First-principles data

compound  theory  remark  result
Ag-for-S substitution in a freestanding 2H-phase WS2 monolayer  rev-vdW-DF2  not checked against measurements  formation energy when neutral (from fcc Ag and α-S) 3.72 eV
La-for-Mo substitution in a freestanding 2H-phase MoS2 monolayer  r2SCAN+rVV10  not checked against measurements  formation energy when neutral (from double-hcp La and bcc Mo) 2.39 eV
W substituting for Mo adjacent to V_Se in free-standing monolayer 2H-MoSe2  rev-vdW-DF2  not checked against measurements  formation energy when neutral (from bcc W, bcc Mo and solid Se) 3.00 eV
Bi-for-Se substitution in a freestanding 2H-phase WSe2 monolayer  hybrid DFT (HSE06)  a lower bound, as the guest's own compounds aren't counted; not checked against measurements  formation energy when neutral (W-rich, with Bi from solid Bi) 1.70 eV; formation energy when neutral (Se-rich, with Bi from solid Bi) 2.67 eV
In-for-Te substitution in a freestanding 2H-phase MoTe2 monolayer  hybrid DFT (HSE06)  a lower bound, as the guest's own compounds aren't counted; not checked against measurements  formation energy when neutral (Mo-rich, with In from solid In) 1.88 eV; formation energy when neutral (Te-rich, with In from solid In) 2.38 eV
W-for-N substitution in a suspended h-BN monolayer  hybrid DFT (HSE06)  depends on the cell's size; a lower bound, as the guest's own compounds aren't counted; not checked against measurements  formation energy when neutral (B-rich, with W from bcc W) 8.69 eV; formation energy when neutral (N-rich, with W from bcc W) 11.36 eV